Calculated properties

| compound | case | functional | remark | lowest helium ion kinetic energy that can impart the threshold recoil [eV] | lowest neon ion kinetic energy that can impart the threshold recoil [eV] | lowest argon ion kinetic energy that can impart the threshold recoil [eV] | lowest krypton ion kinetic energy that can impart the threshold recoil [eV] | lowest xenon ion kinetic energy that can impart the threshold recoil [eV] | lowest primary electron energy able to impart the threshold recoil [keV] |
|---|---|---|---|---|---|---|---|---|---|
| (111)-oriented Si slab terminated with one H per top atom and then given 2.6 I-for-H substitutions per nm² | recoil ejection of I from the surface, kick along the outward normal to the I atom, which has 1 I-Si bond to the surface and is outermost, 1.15 nm² cell at 0 K | r²SCAN molecular dynamics | this method missed its lab check on differences between elements' cohesive energies; from the kinematics of one elastic head-on hit from behind, so not a sputtering threshold | 34.9 | 8.73 | 5.67 | 4.31 | 4.13 | 200 |